Calculated properties

| Formula | Symmetry | System | Functional | Remark | Result |
|---|---|---|---|---|---|
| Fe$_5$Ni$_7$ | Cmmm | - | DFT (r2SCAN) | - | magnetic moment per atom 1.59 μ_B/atom |
| Ge$_2$SiN$_4$ | I4$_1$/amd | - | mBJ | - | calculated maximum gap around the Fermi energy 3.210 eV; calculated HOMO-LUMO gap 3.210 eV |
| Rb$_2$SrCaAs$_2$ | P$\bar{4}$m2 | point defect Si$_\text{As}$, 1 in every 8 substituted | DFT (PBEsol) | doubtful | calculated maximum gap around the Fermi energy 0.484 eV |
| Ga$_3$Al$_3$PAs$_5$ | P1 | neutral point defect P$_\text{Al}$ (site 2 of 3), 24-atom simulation cell, with respect to the elemental phases | SCAN+rVV10 | doubtful: it includes the strain energy of another functional's geometry | defect formation enthalpy ΔH$_f$ 2.96 eV |